Simulation summary

* clean (111) facet of Cu, reaction Hf(NEtMe)4 → Hf(NEtMe)3* + NEtMe* (Hf(NEtMe)4 = tetrakis(ethylmethylamido)hafnium) at a full inhibitor layer of acetylacetone (enol) (bound by Hacac → C5H7O2* + ½ H2; 2.7 per nm²), less one molecule per cell,, 1.48 nm² cell, gas at 10 Pa: transition-state theory on optB88-vdW//r²SCAN+rVV10 (remark: not checked against measurements; an unconfirmed saddle; the inhibitors move aside, over an unknown barrier; with estimated vibrations) decadic logarithm of the rate coefficient in s⁻¹ for reaction out of the adsorbed state at 250 °C -2.6
* amorphous Si3N4, surface groups: 4.3 NH2/nm² + 4.3 NH/nm², reaction N-H* + Ru(EtCp)2 → N-Ru(EtCp)* + EtCpH (Ru(EtCp)2 = bis(ethylcyclopentadienyl)ruthenium) at a full inhibitor layer of butyltrihydroxysilane (bound by Si(nBu)(OH)3 + NH2* → SiC4H11O3* + NH3; 3.4 per nm²), 1.16 nm² cell, gas at 10 Pa: transition-state theory on ωB97M-V//r²SCAN+rVV10 (remark: not checked against measurements; from a constrained structure, not a true saddle; its edge-sharing tetrahedra may be unusually reactive; one patch of a glass that a learned potential made; the slab has a lower form; with estimated vibrations) decadic logarithm of the rate coefficient in s⁻¹ for reaction out of the adsorbed state at 250 °C -51.2